When aqueous [Fe(NH3)3(OH)(H2O)2]²⁺ (octahedral, sextet) is calculated with ωB97M-V/SMD//B3LYP-D4 with no outer waters, the HOMO energy level (E_HOMO) is -10.544 eV, the LUMO eigenvalue (state may have diffuse character) is -1.152 eV, the gas-to-solution transfer energy (continuum solvent model) is -887.8 kJ/mol and the dipole moment relative to the centre of mass is 7.21 D.
We ran ωB97M-V/SMD//B3LYP-D4 with no outer waters on [Zr(C₂H₃O₂)(OH)(H₂O)₆]²⁺ dissolved in water (dodecahedral, singlet, ligand bound by 1 carboxyl O; ligand, in any protonation state: acetate) and found that its HOMO energy level (E_HOMO) is -10.762 eV, its LUMO eigenvalue (state may have diffuse character) is 0.369 eV, its gas-to-solution transfer energy (continuum solvent model) is -948.5 kJ/mol and its dipole moment relative to the centre of mass is 16.18 D.